Compound	Space group	Case	Functional	Result
MnV2(PO4)2	P21/c, no. 14	neutral manganese vacancy defect (Va_Mn)	r2SCAN+U	change in total cell magnetization due to one vacancy 3 μB
CaCuGe2O6	C2/c, no. 15	-	r2SCAN+U+rVV10	modulus of rigidity 23 GPa; modulus of elasticity 63 GPa